Simulation summary

α-cristobalite SiO₂(101) slab bearing 4.9 single silanols (≡Si-OH) per square nanometer of surface, band of the rock of CH3 bonded to Si (mixed with the antisymmetric Si-C stretch of CH3 bonded to Si; the 3rd highest in wavenumber of 3 such; 2 modes per cell) at the reacting site before the step O-SiMe3* + ZrCl4 → O-ZrCl3* + SiMe3Cl (earlier: SiMe3(NMe2) binds at O-H and loses NMe2 as HNMe2), 1.6 nm² per periodic cell; rev-vdW-DF2 (remark: not checked against measurements; less sure, as it couples to atoms that were held); IR intensity per cell with the field normal to the surface 0.4 km/mol